Simulation summary

RuGaH6 in R-3 by DFT-r2SCAN (remark: doubtful: two programs disagree under PBEsol) -> H-site bond length averaged over the 2 nearest neighbours 1.724 Å